Q: What does HSE06 give for Sr4AsPClBr in P2/m, monoclinic?
A: The bulk modulus B0 is 31 GPa.

Q: What does SOGGA11 give for chalcopyrite SnZnAs2?
A: The bulk modulus B0 is 62 GPa.

Task: estimate the PET-OMat-S (machine-learned potential) result for MoWSi2 in P4mm, tetragonal.
Answer: bulk modulus B0 225 GPa

Task: estimate the SevenNet-l3i5 (machine-learned potential) result for Zn2AgAu2Sr in P-3m1, trigonal.
Answer: bulk modulus B0 58 GPa